DFT results

Boltzmann equation in PET-MAD, on a structure that the potential relaxed and DFT didn't run on Na2InHf2N4F (No. 166), temperature: 300 finished: share of the lattice thermal conductivity that is tunnelling between modes at 300 K by the Boltzmann equation in a learned potential = 2.50 %, share of the heat-carrying phonons' scattering that is by four-phonon collisions at 300 K by the Boltzmann equation in a learned potential = 8.1 %, free path beyond which half of the heat is carried at 300 K by the Boltzmann equation in a learned potential = 19.2 nm, lattice thermal conductivity along a at 300 K by the Boltzmann equation in a learned potential = 14.72 W/(m K), lattice thermal conductivity along b at 300 K by the Boltzmann equation in a learned potential = 14.72 W/(m K), lattice thermal conductivity along c at 300 K by the Boltzmann equation in a learned potential = 1.96 W/(m K)
G0W0 with spin-orbit coupling run on Mg3TeSe2 (Cc) finished: calculated band gap = 4.0 eV